Simulation summary

formula; symmetry; method; remark; calculated E_gap [eV]
Er₂O₂Se; P-3m1, trigonal; HSE06 hybrid DFT; 4f levels left out; 3.14